Relaxed structures from a DFT study of Ru on Ti's site at the prismatic ⟨a⟩ edge dislocation in Ti (P63/mmc)

They can include metastable forms and reference structures, such as a clean host or a free molecule. Learned potentials proposed many of the starting structures, and made any amorphous part.

The defect in the dipole's cell (RuTi647), relaxed in PBEsol with the first 422 atoms held:
648
Lattice="39.0903 0 0 1.3669 30.2865 0 0 0 9.1859" pbc="T T T"
Ti 26.39 1.419 0.001
Ti 23.411 1.481 0.001
Ti 35.373 1.464 0.001
Ti 38.375 1.549 0.001
Ti 20.424 1.571 0.001
Ti 2.349 1.72 0.001
Ti 17.387 1.731 0.001
Ti 5.351 1.794 0.001
Ti 8.366 1.8 0.001
Ti 11.387 1.804 0.001
Ti 14.396 1.802 0.001
Ti 24.913 3.932 0.001
Ti 27.893 3.876 0.001
Ti 30.874 3.868 0.001
Ti 33.861 3.909 0.001
Ti 21.937 4.013 0.001
Ti 36.849 3.979 0.001
Ti 0.764 4.079 0.001
Ti 18.945 4.115 0.001
Ti 3.854 4.269 0.001
Ti 6.862 4.295 0.001
Ti 9.87 4.295 0.001
Ti 12.877 4.305 0.001
Ti 15.878 4.289 0.001
Ti 26.432 6.398 0.001
Ti 29.382 6.362 0.001
Ti 32.337 6.375 0.001
Ti 35.302 6.436 0.001
Ti 23.477 6.478 0.001
Ti 38.282 6.525 0.001
Ti 2.228 6.642 0.002
Ti 20.506 6.574 0.001
Ti 17.483 6.685 0.001
Ti 5.391 6.898 0.001
Ti 8.375 6.884 0.002
Ti 11.351 6.891 0.001
Ti 14.333 6.92 0.001
Ti 27.943 8.894 0.002
Ti 30.827 8.877 0.002
Ti 33.71 8.913 0.002
Ti 25.071 8.961 0.001
Ti 36.578 9 0.001
Ti 22.211 9.059 0.001
Ti 39.423 9.109 0.001
Ti 19.377 9.171 0.001
Ti 3.113 9.296 0.001
Ti 16.602 9.344 0.001
Ti 5.839 9.607 0.001
Ti 8.523 9.632 0
Ti 11.192 9.638 0.001
Ti 13.875 9.627 0
Ti 23.729 11.575 0.001
Ti 20.923 11.703 0.001
Ti 1.561 11.802 0.001
Ti 18.141 11.864 0.001
Ti 4.327 12.024 0.001
Ti 15.372 12.058 0
Ti 7.117 12.158 0
Ti 9.85 12.176 0
Ti 12.583 12.172 0
Ti 19.621 14.385 0.001
Ti 2.85 14.49 0
Ti 16.836 14.532 0
Ti 5.649 14.619 0
Ti 14.035 14.642 0
Ti 8.451 14.713 0
Ti 11.234 14.721 0
Ti 18.288 17.035 0.001
Ti 4.19 17.102 0
Ti 15.478 17.134 0
Ti 7.008 17.199 0
Ti 12.66 17.216 0
Ti 9.834 17.254 0
Ti 19.756 19.527 0.001
Ti 16.933 19.626 0.001
Ti 5.546 19.679 0
Ti 8.393 19.742 0
Ti 14.098 19.705 0
Ti 11.25 19.751 0
Ti 4.048 22.139 0
Ti 18.423 22.095 0.001
Ti 6.919 22.209 0
Ti 9.806 22.24 0
Ti 12.693 22.23 0
Ti 15.567 22.177 0
Ti 17.145 24.63 0.001
Ti 20.098 24.551 0.001
Ti 5.343 24.656 0.001
Ti 8.299 24.703 0.001
Ti 11.252 24.716 0.001
Ti 14.201 24.69 0
Ti 3.774 27.076 0.001
Ti 6.763 27.138 0.001
Ti 15.732 27.129 0.001
Ti 18.709 27.059 0.001
Ti 9.754 27.17 0.001
Ti 12.748 27.167 0.001
Ti 23.264 29.322 0.001
Ti 2.236 29.48 0.001
Ti 20.234 29.476 0.001
Ti 5.241 29.573 0.001
Ti 8.236 29.614 0.001
Ti 11.249 29.623 0.001
Ti 14.257 29.614 0.001
Ti 17.243 29.571 0.001
Ti 21.884 0.766 2.297
Ti 36.899 0.769 2.298
Ti 0.867 0.935 2.298
Ti 18.854 0.921 2.297
Ti 3.864 1.004 2.298
Ti 6.856 1.041 2.298
Ti 9.875 1.048 2.298
Ti 12.889 1.037 2.298
Ti 15.872 0.995 2.297
Ti 26.385 3.129 2.298
Ti 29.379 3.104 2.298
Ti 32.376 3.125 2.298
Ti 23.403 3.187 2.298
Ti 35.368 3.178 2.298
Ti 20.412 3.292 2.297
Ti 38.373 3.281 2.298
Ti 2.346 3.454 2.298
Ti 5.339 3.489 2.298
Ti 8.357 3.471 2.298
Ti 11.383 3.473 2.298
Ti 14.395 3.491 2.297
Ti 17.376 3.454 2.297
Ti 24.949 5.619 2.298
Ti 27.9 5.572 2.298
Ti 30.854 5.567 2.298
Ti 33.814 5.604 2.298
Ti 22 5.694 2.297
Ti 36.776 5.669 2.298
Ti 0.678 5.772 2.298
Ti 19.022 5.796 2.297
Ti 3.771 5.925 2.298
Ti 6.843 5.861 2.298
Ti 9.865 5.852 2.298
Ti 12.887 5.869 2.298
Ti 15.95 5.94 2.297
Ti 29.377 8.042 2.298
Ti 23.627 8.146 2.298
Ti 26.494 8.072 2.298
Ti 32.266 8.056 2.298
Ti 35.148 8.111 2.298
Ti 20.787 8.239 2.297
Ti 38.002 8.199 2.298
Ti 1.756 8.311 2.298
Ti 7.156 8.42 2.299
Ti 9.861 8.409 2.297
Ti 12.566 8.43 2.298
Ti 17.958 8.35 2.297
Ti 4.507 8.522 2.297
Ti 15.214 8.545 2.297
Ti 25.107 10.613 2.298
Ti 22.278 10.708 2.297
Ti 19.467 10.822 2.297
Ti 39.325 10.765 2.298
Ti 3.027 10.933 2.298
Ti 8.491 11.031 2.296
Ti 11.216 11.036 2.297
Ti 16.682 10.976 2.297
Ti 5.783 11.106 2.297
Ti 13.925 11.126 2.296
Ti 20.94 13.322 2.297
Ti 1.539 13.408 2.297
Ti 18.159 13.468 2.297
Ti 4.312 13.583 2.297
Ti 15.382 13.616 2.296
Ti 7.101 13.678 2.296
Ti 9.845 13.676 2.296
Ti 12.59 13.691 2.296
Ti 19.62 15.993 2.297
Ti 2.842 16.089 2.297
Ti 16.836 16.133 2.297
Ti 5.642 16.208 2.297
Ti 14.029 16.231 2.296
Ti 8.444 16.283 2.297
Ti 11.225 16.29 2.296
Ti 4.16 18.729 2.297
Ti 18.306 18.656 2.297
Ti 6.988 18.82 2.297
Ti 12.653 18.835 2.297
Ti 15.484 18.76 2.297
Ti 9.82 18.866 2.297
Ti 5.482 21.335 2.297
Ti 16.987 21.277 2.297
Ti 8.358 21.395 2.297
Ti 11.242 21.402 2.297
Ti 14.12 21.357 2.297
Ti 3.851 23.811 2.297
Ti 15.668 23.847 2.297
Ti 18.626 23.76 2.297
Ti 6.816 23.886 2.297
Ti 9.772 23.919 2.297
Ti 12.721 23.905 2.297
Ti 20.179 26.227 2.297
Ti 2.291 26.268 2.297
Ti 5.279 26.346 2.297
Ti 17.201 26.312 2.297
Ti 8.265 26.399 2.297
Ti 11.247 26.414 2.297
Ti 14.226 26.38 2.297
Ti 21.695 28.668 2.297
Ti 39.85 28.698 2.297
Ti 3.764 28.789 2.297
Ti 6.75 28.849 2.297
Ti 15.731 28.833 2.297
Ti 18.706 28.764 2.297
Ti 9.744 28.885 2.297
Ti 12.745 28.879 2.297
Ti 26.39 1.419 4.594
Ti 23.411 1.481 4.594
Ti 35.373 1.464 4.594
Ti 38.375 1.549 4.594
Ti 20.424 1.571 4.594
Ti 2.349 1.72 4.594
Ti 17.387 1.73 4.594
Ti 5.351 1.794 4.594
Ti 8.366 1.8 4.594
Ti 11.387 1.803 4.594
Ti 14.396 1.802 4.594
Ti 24.913 3.932 4.594
Ti 27.893 3.875 4.594
Ti 30.874 3.868 4.594
Ti 33.861 3.909 4.594
Ti 21.937 4.013 4.594
Ti 36.849 3.979 4.594
Ti 0.764 4.079 4.594
Ti 18.945 4.115 4.594
Ti 3.854 4.269 4.594
Ti 6.862 4.295 4.594
Ti 9.87 4.295 4.594
Ti 12.877 4.305 4.594
Ti 15.878 4.289 4.594
Ti 26.432 6.398 4.594
Ti 29.382 6.362 4.594
Ti 32.337 6.375 4.594
Ti 35.302 6.436 4.594
Ti 23.477 6.478 4.594
Ti 38.282 6.525 4.594
Ti 2.228 6.642 4.595
Ti 20.506 6.574 4.594
Ti 17.483 6.685 4.594
Ti 5.39 6.898 4.594
Ti 8.375 6.884 4.595
Ti 11.351 6.89 4.594
Ti 14.332 6.92 4.594
Ti 27.943 8.894 4.594
Ti 30.827 8.877 4.595
Ti 33.71 8.913 4.595
Ti 25.071 8.961 4.594
Ti 36.578 9 4.594
Ti 22.211 9.059 4.594
Ti 39.423 9.109 4.594
Ti 19.377 9.171 4.594
Ti 3.113 9.296 4.594
Ti 16.602 9.344 4.594
Ti 5.839 9.607 4.594
Ti 8.523 9.632 4.593
Ti 11.192 9.638 4.594
Ti 13.875 9.628 4.593
Ti 23.729 11.575 4.594
Ti 20.923 11.703 4.594
Ti 1.561 11.802 4.594
Ti 18.142 11.864 4.594
Ti 4.327 12.024 4.593
Ti 15.372 12.058 4.593
Ti 7.117 12.158 4.593
Ti 9.85 12.176 4.593
Ti 12.583 12.172 4.593
Ti 19.621 14.385 4.594
Ti 2.85 14.49 4.593
Ti 16.836 14.532 4.593
Ti 5.649 14.619 4.593
Ti 14.035 14.642 4.593
Ti 8.451 14.714 4.593
Ti 11.234 14.721 4.593
Ti 18.288 17.035 4.594
Ti 4.19 17.102 4.593
Ti 15.478 17.134 4.593
Ti 7.008 17.199 4.593
Ti 12.66 17.216 4.593
Ti 9.834 17.254 4.593
Ti 19.756 19.527 4.594
Ti 16.933 19.626 4.593
Ti 5.546 19.679 4.593
Ti 8.393 19.742 4.593
Ti 14.098 19.705 4.593
Ti 11.25 19.751 4.593
Ti 4.048 22.139 4.593
Ti 18.423 22.095 4.593
Ti 6.919 22.209 4.593
Ti 9.806 22.24 4.593
Ti 12.693 22.23 4.593
Ti 15.567 22.177 4.593
Ti 17.145 24.63 4.593
Ti 20.098 24.551 4.594
Ti 5.343 24.656 4.594
Ti 8.299 24.703 4.593
Ti 11.252 24.716 4.593
Ti 14.201 24.69 4.593
Ti 3.774 27.076 4.594
Ti 6.763 27.138 4.594
Ti 15.732 27.129 4.594
Ti 18.709 27.059 4.594
Ti 9.754 27.17 4.594
Ti 12.748 27.167 4.594
Ti 23.264 29.322 4.594
Ti 2.236 29.48 4.594
Ti 20.234 29.476 4.594
Ti 5.241 29.573 4.594
Ti 8.236 29.614 4.594
Ti 11.249 29.623 4.594
Ti 14.257 29.615 4.594
Ti 17.243 29.571 4.594
Ti 21.884 0.766 6.89
Ti 36.899 0.769 6.89
Ti 0.867 0.935 6.891
Ti 18.854 0.92 6.89
Ti 3.864 1.004 6.89
Ti 6.856 1.041 6.891
Ti 9.875 1.048 6.891
Ti 12.889 1.037 6.89
Ti 15.872 0.995 6.89
Ti 26.385 3.129 6.891
Ti 29.379 3.104 6.891
Ti 32.376 3.125 6.891
Ti 23.403 3.187 6.89
Ti 35.368 3.178 6.891
Ti 20.412 3.292 6.89
Ti 38.373 3.281 6.891
Ti 2.346 3.454 6.891
Ti 5.339 3.489 6.891
Ti 8.357 3.471 6.891
Ti 11.383 3.473 6.891
Ti 14.395 3.491 6.89
Ti 17.376 3.454 6.89
Ti 24.949 5.619 6.891
Ti 27.901 5.572 6.891
Ti 30.854 5.567 6.891
Ti 33.814 5.604 6.891
Ti 22 5.694 6.89
Ti 36.776 5.669 6.891
Ti 0.678 5.773 6.891
Ti 19.022 5.796 6.89
Ti 3.771 5.925 6.891
Ti 6.843 5.861 6.89
Ti 9.865 5.852 6.891
Ti 12.887 5.869 6.891
Ti 15.95 5.94 6.89
Ti 29.377 8.042 6.891
Ti 23.627 8.146 6.891
Ti 26.494 8.072 6.891
Ti 32.266 8.056 6.891
Ti 35.148 8.111 6.891
Ti 20.787 8.239 6.89
Ti 38.002 8.199 6.891
Ti 1.756 8.311 6.891
Ti 7.156 8.42 6.893
Ti 9.861 8.409 6.89
Ti 12.566 8.43 6.89
Ti 17.958 8.35 6.89
Ti 4.507 8.522 6.89
Ti 15.214 8.545 6.89
Ti 25.107 10.613 6.891
Ti 22.278 10.708 6.89
Ti 19.467 10.822 6.89
Ti 39.325 10.765 6.891
Ti 3.027 10.933 6.891
Ti 8.491 11.031 6.889
Ti 11.216 11.037 6.89
Ti 16.682 10.977 6.89
Ti 5.783 11.106 6.89
Ti 13.925 11.126 6.889
Ti 20.94 13.322 6.89
Ti 1.539 13.408 6.89
Ti 18.159 13.468 6.89
Ti 4.312 13.583 6.89
Ti 15.382 13.616 6.889
Ti 7.101 13.678 6.889
Ti 9.845 13.676 6.89
Ti 12.59 13.691 6.889
Ti 19.62 15.993 6.89
Ti 2.842 16.089 6.89
Ti 16.835 16.133 6.89
Ti 5.642 16.209 6.89
Ti 14.029 16.231 6.89
Ti 8.444 16.283 6.89
Ti 11.226 16.29 6.89
Ti 4.16 18.729 6.89
Ti 18.306 18.656 6.89
Ti 6.988 18.82 6.89
Ti 12.653 18.835 6.89
Ti 15.484 18.76 6.89
Ti 9.82 18.866 6.89
Ti 5.482 21.335 6.89
Ti 16.987 21.277 6.89
Ti 8.358 21.395 6.89
Ti 11.242 21.402 6.89
Ti 14.12 21.357 6.89
Ti 3.851 23.811 6.89
Ti 15.668 23.847 6.89
Ti 18.626 23.76 6.89
Ti 6.816 23.886 6.89
Ti 9.772 23.919 6.89
Ti 12.721 23.905 6.89
Ti 20.179 26.227 6.89
Ti 2.291 26.268 6.89
Ti 5.279 26.346 6.89
Ti 17.201 26.312 6.89
Ti 8.265 26.399 6.89
Ti 11.247 26.414 6.89
Ti 14.226 26.38 6.89
Ti 21.695 28.668 6.89
Ti 39.85 28.698 6.89
Ti 3.764 28.789 6.89
Ti 6.75 28.849 6.89
Ti 15.731 28.832 6.89
Ti 18.706 28.764 6.89
Ti 9.744 28.885 6.89
Ti 12.745 28.879 6.89
Ti 32.381 1.408 0.002
Ti 29.387 11.421 0
Ti 32.227 11.428 0.002
Ti 26.552 11.477 0.004
Ti 35.052 11.513 0.001
Ti 37.867 11.631 0
Ti 27.987 14.003 0.001
Ti 30.796 13.969 0.003
Ti 25.185 14.098 0.001
Ti 22.399 14.233 0.006
Ti 39.16 14.313 0.001
Ti 26.623 16.611 0.033
Ti 32.127 16.606 0.005
Ti 34.905 16.668 0.001
Ti 37.682 16.82 0.002
Ti 1.378 16.983 0.002
Ti 28.029 19.089 0.021
Ti 33.428 19.2 0.003
Ti 36.183 19.304 0.002
Ti 22.557 19.409 0.017
Ti 38.977 19.466 0.001
Ti 2.707 19.583 -0.001
Ti 24.135 21.898 0.016
Ti 1.211 22.043 -0.001
Ti 23.081 24.444 0.029
Ti 29.236 24.378 0.029
Ti 32.261 24.403 0.015
Ti 35.34 24.371 -0.001
Ti 2.379 24.583 0
Ti 27.713 26.754 0.016
Ti 33.782 26.78 0.006
Ti 36.796 26.801 0.004
Ti 21.695 26.948 -0.001
Ti 39.855 26.965 0.001
Ti 29.237 29.215 0.004
Ti 32.261 29.22 0.001
Ti 35.268 29.249 0
Ti 38.27 29.318 0.001
Ti 30.681 19.271 0.083
Ti 32.106 21.843 0.077
Ti 26.895 21.703 0.177
Ti 24.877 0.68 2.297
Ti 27.877 0.653 2.297
Ti 30.887 0.656 2.298
Ti 33.894 0.686 2.298
Ti 30.804 10.535 2.298
Ti 27.95 10.552 2.298
Ti 33.662 10.568 2.298
Ti 36.502 10.657 2.298
Ti 29.373 13.043 2.298
Ti 32.212 13.043 2.298
Ti 26.549 13.11 2.298
Ti 35.031 13.137 2.297
Ti 23.739 13.198 2.297
Ti 37.84 13.25 2.297
Ti 30.794 15.54 2.297
Ti 27.988 15.59 2.297
Ti 33.575 15.614 2.297
Ti 25.169 15.701 2.297
Ti 36.374 15.735 2.297
Ti 22.396 15.855 2.297
Ti 39.156 15.909 2.297
Ti 29.387 18.029 2.297
Ti 32.163 18.11 2.297
Ti 34.907 18.187 2.296
Ti 23.911 18.349 2.297
Ti 26.644 18.271 2.298
Ti 37.674 18.404 2.297
Ti 21.109 18.514 2.297
Ti 1.353 18.599 2.297
Ru 31.161 20.627 2.298
Ti 33.532 20.645 2.296
Ti 28.627 20.663 2.298
Ti 25.481 20.791 2.297
Ti 36.185 20.924 2.297
Ti 22.7 21.072 2.297
Ti 38.905 21.118 2.297
Ti 2.63 21.239 2.297
Ti 19.868 21.173 2.297
Ti 30.72 23.314 2.297
Ti 33.765 23.39 2.298
Ti 24.707 23.54 2.297
Ti 27.7 23.47 2.297
Ti 21.589 23.65 2.297
Ti 36.901 23.6 2.297
Ti 39.951 23.717 2.297
Ti 26.21 25.969 2.298
Ti 29.279 25.986 2.297
Ti 32.24 25.98 2.298
Ti 35.279 26.002 2.297
Ti 23.166 26.141 2.297
Ti 38.371 26.161 2.297
Ti 24.739 28.519 2.297
Ti 27.726 28.47 2.297
Ti 30.755 28.465 2.297
Ti 33.776 28.479 2.297
Ti 36.788 28.535 2.297
Ti 26.895 21.703 4.418
Ti 30.68 19.27 4.514
Ti 32.105 21.841 4.511
Ti 29.382 1.383 4.598
Ti 32.381 1.408 4.594
Ti 29.387 11.421 4.596
Ti 32.227 11.428 4.594
Ti 26.552 11.477 4.592
Ti 35.052 11.513 4.595
Ti 37.867 11.631 4.595
Ti 27.987 14.003 4.594
Ti 30.796 13.969 4.593
Ti 33.577 14.042 4.596
Ti 25.185 14.098 4.594
Ti 22.399 14.233 4.589
Ti 36.378 14.151 4.596
Ti 39.16 14.313 4.594
Ti 29.405 16.528 4.6
Ti 26.622 16.611 4.563
Ti 32.127 16.605 4.59
Ti 34.904 16.669 4.593
Ti 23.854 16.757 4.602
Ti 37.683 16.82 4.592
Ti 21.081 16.907 4.603
Ti 1.378 16.983 4.592
Ti 28.029 19.088 4.575
Ti 33.428 19.201 4.59
Ti 36.183 19.304 4.592
Ti 22.557 19.409 4.578
Ti 38.976 19.466 4.593
Ti 2.707 19.584 4.594
Ti 34.763 21.783 4.606
Ti 24.135 21.898 4.579
Ti 37.487 21.926 4.6
Ti 1.211 22.043 4.594
Ti 21.288 22 4.607
Ti 26.159 24.304 4.633
Ti 23.081 24.443 4.566
Ti 29.236 24.378 4.566
Ti 32.261 24.402 4.581
Ti 35.339 24.371 4.595
Ti 38.47 24.481 4.597
Ti 2.379 24.583 4.594
Ti 24.726 26.791 4.598
Ti 27.714 26.754 4.578
Ti 30.746 26.79 4.612
Ti 33.781 26.78 4.589
Ti 36.796 26.801 4.591
Ti 21.695 26.948 4.595
Ti 39.855 26.965 4.594
Ti 29.236 29.216 4.591
Ti 32.262 29.22 4.594
Ti 35.268 29.249 4.595
Ti 26.247 29.25 4.6
Ti 38.27 29.318 4.593
Ti 25.317 19.263 4.656
Ti 29.437 21.856 4.774
Ti 27.864 0.647 6.891
Ti 24.878 0.682 6.89
Ti 30.893 0.654 6.891
Ti 33.895 0.687 6.891
Ti 27.948 10.55 6.891
Ti 30.805 10.533 6.891
Ti 33.662 10.568 6.891
Ti 36.501 10.658 6.891
Ti 29.374 13.044 6.891
Ti 32.211 13.042 6.891
Ti 26.547 13.096 6.891
Ti 35.03 13.139 6.891
Ti 23.733 13.198 6.89
Ti 37.84 13.254 6.89
Ti 30.789 15.537 6.891
Ti 27.968 15.586 6.89
Ti 33.575 15.625 6.89
Ti 25.188 15.691 6.89
Ti 22.398 15.828 6.89
Ti 36.368 15.751 6.89
Ti 39.153 15.914 6.89
Ti 26.649 18.12 6.891
Ti 29.416 18.056 6.891
Ti 32.105 18.116 6.89
Ti 34.876 18.212 6.889
Ti 23.855 18.365 6.891
Ti 37.655 18.41 6.89
Ti 21.112 18.544 6.89
Ti 1.347 18.595 6.89
Ti 28.103 20.522 6.89
Ti 30.798 20.625 6.891
Ti 33.434 20.665 6.89
Ti 36.141 20.9 6.89
Ti 22.745 21.041 6.89
Ti 25.545 21.009 6.89
Ti 38.896 21.112 6.89
Ti 2.626 21.238 6.89
Ti 19.859 21.173 6.89
Ti 27.797 23.279 6.891
Ti 30.787 23.432 6.891
Ti 33.753 23.4 6.891
Ti 24.542 23.579 6.891
Ti 36.886 23.594 6.89
Ti 21.604 23.677 6.89
Ti 39.95 23.712 6.89
Ti 26.235 25.985 6.89
Ti 29.212 25.953 6.89
Ti 32.278 25.972 6.89
Ti 35.289 26.01 6.89
Ti 23.167 26.118 6.89
Ti 38.368 26.164 6.89
Ti 27.737 28.447 6.89
Ti 24.725 28.519 6.89
Ti 30.747 28.479 6.89
Ti 33.772 28.474 6.89
Ti 36.792 28.534 6.89
Ti 29.437 21.854 9.007
Ti 25.317 19.263 9.125
Ti 26.16 24.305 9.148
Ti 29.382 1.384 9.184
Ti 33.577 14.041 9.184
Ti 36.379 14.152 9.184
Ti 29.405 16.527 9.18
Ti 23.854 16.757 9.179
Ti 21.08 16.907 9.178
Ti 34.764 21.783 9.175
Ti 37.487 21.926 9.18
Ti 21.288 22 9.173
Ti 38.47 24.481 9.183
Ti 24.727 26.791 9.183
Ti 30.747 26.79 9.168
Ti 26.248 29.25 9.181
